| Compound | Symmetry | Functional | Remark | ΔH$_{mix}$ relative to Ta$_{2}$W$_{2}$Ir (I4/mmm) and Ta$_{2}$Nb$_{2}$Ir (I4/mmm) [meV atom⁻¹] |
|---|---|---|---|---|
| Ir$_{2}$W$_{3}$NbTa$_{4}$ | Amm2 | r2SCAN+rVV10+SOC | doubtful: it includes the strain energy of another functional's geometry | -19.31 |